First-principles data

Crystal & Symmetry & System & Method & Remark & Result \\
\hline
CuAu-I ordered In0.5Ga0.5As & P-4m2 & Ga-site Zn adjacent to a H interstitial, In and Ga in alternate (001) planes (the real alloy is mostly random), charge 0, Cs symmetry, local vibrational mode: the 3rd highest of 3, a bend or wag of H across its bond to As & DFT (r2SCAN) & - & change in harmonic wavenumber upon deuteration at the defect's H site -108.2 cm-1; H/D wavenumber ratio in the harmonic approximation on deuteration of the defect 1.356 \\
wurtzite AlN & P63mc & Be on Al's site next to interstitial H, charge 0, C3v symmetry, local vibrational mode: the only one, mainly a stretch of N-H & DFT (r2SCAN) & - & change in harmonic wavenumber upon deuteration at the defect's H site -963.8 cm-1; H/D wavenumber ratio in the harmonic approximation on deuteration of the defect 1.375; Δω_harm (¹⁴N → ¹⁵N at an N site 1.01 Å from the defect H) -6.6 cm-1 \\
wurtzite gallium mononitride & - & Ga-site B adjacent to Ga-site Mn, charge 0, C1 symmetry, local vibrational mode: the highest of 9 & DFT (r2SCAN) & may lie within the host's longitudinal optical band & change in harmonic wavenumber when the defect's boron-11 atom is replaced by boron-10 18.5 cm-1 \\
ferroelectric orthorhombic hafnium(IV) oxide & - & missing O atom adjacent to a H interstitial, charge -1, at a 4-fold site of O, C1 symmetry, local vibrational mode: the 2nd highest of 3 & DFT (r2SCAN) & - & change in harmonic wavenumber upon deuteration at the defect's H site -397.8 cm-1; H/D wavenumber ratio in the harmonic approximation on deuteration of the defect 1.395 \\
α-quartz germanium(IV) oxide & P3121 & Ge-site Si adjacent to Ge-site Si, charge 0, C1 symmetry, local vibrational mode: the 13th highest of 16, in a phonon gap & DFT (r2SCAN) & its lab check passed, but had no case like this & harmonic frequency shift Δω of the defect with a ³⁰Si–³⁰Si pair relative to ²⁸Si–²⁸Si -1.9 cm-1 \\
cubic yttrium sesquioxide & - & H interstitial adjacent to a H interstitial, charge 0, C1 symmetry, local vibrational mode: the 3rd highest of 6 & DFT (r2SCAN) & the structure may be metastable in r2SCAN & isotope shift of the harmonic frequency on replacing both H atoms of the defect with D -322.1 cm-1; harmonic isotopic frequency ratio ω_H/ωD (D substituted at both H sites of the defect) 1.394 \\
4H-SiC & P63mc & Mg on Si's site next to P on C's site, 4H polytype, charge -1, C3v symmetry, local vibrational mode: the 3rd highest of 5, mostly of atoms other than the defect's Mg, 2-fold degenerate, in a phonon gap & DFT (r2SCAN) & its lab check passed, but had no case like this & Δω_harm (²⁴Mg → ²⁶Mg at the defect Mg) -2.0 cm-1 \\
2H-moly disulfide & - & S-site C, 2H polytype, at the measured lattice, charge -1, C3v symmetry, local vibrational mode: the highest of 2, 2-fold degenerate & DFT (r2SCAN) & - & Δω_harm (¹²C→¹³C at defect C) -21.0 cm-1 \\
HfZrO4 & Pc & interstitial H next to interstitial H, polar orthorhombic phase, Hf and Zr in alternate (001) planes, charge -2, C1 symmetry, local vibrational mode: the 3rd highest of 6 & DFT (r2SCAN) & - & isotope shift of the harmonic frequency on replacing both H atoms of the defect with D -381.9 cm-1; harmonic isotopic frequency ratio ω_H/ωD (D substituted at both H sites of the defect) 1.388 \\
diamond-cubic germanium & - & substitutional S adjacent to an O interstitial, at the measured lattice, charge +2, Cs symmetry, local vibrational mode: the highest of 3, an asymmetric Ge-O-Ge stretch & DFT (r2SCAN) & - & harmonic ¹⁶O → ¹⁸O isotope shift for the defect O atom -43.4 cm-1 \\
ZB gallium monoarsenide & - & C interstitial, charge +1, C2v symmetry, local vibrational mode: the 2nd highest of 2 & DFT (r2SCAN) & - & Δω_harm (¹²C→¹³C at defect C) -26.9 cm-1 \\